First-principles data

When ordered In0.75Ga0.25As0.75Sb0.25 in #6 (in the In3GaP3Sb lattice) is calculated with DFT-r2SCAN, the lowest Γ-point phonon frequency excluding acoustic modes (imaginary reported as negative) is 23.70 1/cm.

We ran DFT-r2SCAN on Zr5TiO3 (zirconium titanium oxide) in #157 and found that its average volume per atom is 15.5 Å³/atom.

When NiAs-type PtSn in P63/mmc (+1.5% biaxial strain in the (0001) plane) is calculated with DFT-HSE06, the calculated bandgap is 0.00 eV. In experiments on unstrained PtSn (B8_1, P63/mmc), the band gap is 0 eV (a metal, no gap).

When HfSnSe4 (hafnium tin selenide) in #10 is calculated with rVV10, the density of states N(E) averaged over approximately EF ± 0.4 eV is 0.349 states/eV per atom and the energy relative to the composition-weighted average of SnSe2 and HfSe2 in their P-3m1 forms is 48.14 meV per atom.